- Ru(0001)/Sn-terminated CaSnO3(010) (orthorhombic perovskite type): r²SCAN+rVV10 (remark: this method failed a lab check: a work of adhesion's change between two substrates) ideal work of separation 2.37 J/m^2, metal–substrate work of adhesion W_a (not exceeding 2σ_metal) 2.37 J/m^2, contact angle 106 degrees
- Cu(110) [Fm-3m] on Ge4As2Te7(0001) [R-3m]: r²SCAN+rVV10 (remark: this method failed a lab check: work of separation) ideal work of separation 1.43 J/m^2
- Ga(010)/Sr-terminated SrVO3(001) (cubic perovskite type): r²SCAN+rVV10 ideal work of separation 0.86 J/m^2, metal–substrate work of adhesion W_a (not exceeding 2σ_metal) 0.86 J/m^2, contact angle 110 degrees
- ZnSnP2(100) [I-42d] on AlInN2(100) [Pmc21] [wurtzite (11-20)]: r²SCAN+rVV10 ideal work of separation 1.33 J/m^2, closest atomic contact across the interface 1.74 Å, interface dipole 1.23 eV
- Ti5Si4(100) [P41212] on NaTmS2(0001) [R-3m]: r²SCAN+rVV10 (remark: this method failed a lab check: work of separation) ideal work of separation 0.78 J/m^2
- Al2O3(100) [C2/m] on SrTiO3(100) [Pm-3m]: r²SCAN+rVV10 ideal work of separation 1.85 J/m^2, closest atomic contact across the interface 1.97 Å, interface dipole 0.64 eV
- Cr(110)/KTaO3(110) (cubic perovskite type): r²SCAN+rVV10 (remark: this method failed a lab check: a work of adhesion's change between two substrates) ideal work of separation 1.97 J/m^2, metal–substrate work of adhesion W_a (not exceeding 2σ_metal) 1.97 J/m^2, contact angle 112 degrees
- Pnma TiSi(210) on Cmcm ScGe(001): r²SCAN+rVV10 ideal work of separation 2.01 J/m^2, closest atomic contact across the interface 2.35 Å, work function difference (TiSi minus ScGe) 0.73 eV
- Te2O5(001) [P21] on In4Te3(100) [Pnnm]: r²SCAN+rVV10 ideal work of separation 0.97 J/m^2, closest atomic contact across the interface 2.09 Å, interface dipole 1.60 eV
- MgF2(110) [P42/mnm] on SrTiO3(100) [Pm-3m]: r²SCAN+rVV10 ideal work of separation 0.83 J/m^2, closest atomic contact across the interface 1.99 Å, interface dipole 0.77 eV
- SnO(001) [P4/nmm] on TiO2(112) [I41/amd]: r²SCAN+rVV10 ideal work of separation 0.48 J/m^2, closest atomic contact across the interface 2.84 Å, interface dipole -1.12 eV
- PrMg(100) [Pm-3m] on MoSe2(0001) [P63/mmc]: r²SCAN+rVV10 (remark: this method failed a lab check: work of separation) ideal work of separation 1.32 J/m^2
- TiN(001) on NaF(110) (rock salt structure): r²SCAN+rVV10 (remark: this method failed a lab check: a work of adhesion's change between two substrates) ideal work of separation 0.70 J/m^2, metal–substrate work of adhesion W_a (not exceeding 2σ_metal) 0.70 J/m^2, contact angle 128 degrees
- Pm-3m ScAl3(100) on P42/nmc HfO2(001): r²SCAN+rVV10 (remark: this method failed a lab check: work of separation) ideal work of separation 1.41 J/m^2
- AgGaSe2(110) [I-42d] on AgInS2(110) [I-42d], fit 2: r²SCAN+rVV10 work of separation W_sep 1.05 J/m^2, minimum atom–atom separation across the interface 2.29 Å, interface dipole -0.04 eV
- Os(10-10) [P63/mmc] on MgPd(100) [Pm-3m]: r²SCAN+rVV10 ideal work of separation 3.87 J/m^2, closest atomic contact across the interface 2.41 Å, work function difference (Os minus MgPd) 0.60 eV